Q: What does ωB97X-D3(BJ) give for gaseous Mo(CO)4(N2) (name: tetracarbonyl(dinitrogen)molybdenum)?
A: The maximum C-Mo-N angle is 178 deg.